First-principles data

| compound | system | method | remark | Bader atomic charge on the reacting Hf centre at the saddle point [e] | Bader atomic charge on the reacting O centre at the saddle point [e] |
|---|---|---|---|---|---|
| bare monoclinic HfO$_2$(-111) | reaction H2 → H* + H* (dissociative adsorption), computational cell spanning 1.31 nm^2 | r²SCAN+rVV10 | charges from the smooth valence density | 2.62 | -1.24 |